Calculated properties

Within LC-ωPBE, a Si dangling bond (backed by one Ge, one O and one Si) near the interface of HfO2/SiO2 on Si0.5Ge0.5(001) strained to Si (0.7 Å into the Si0.5Ge0.5 from interface 1, the upper (001) face of Si0.5Ge0.5 against SiO2, total charge 0, reaction: Si• + NH3 → Si-NH2 + H) (remark: one path at one site in one model; the released atom ends up bonded, not free; more than one step, with one saddle converged; not checked against measurements) is found to have a saddle-point energy relative to the neutral dangling bond and NH3 at infinite separation of 1.29 eV.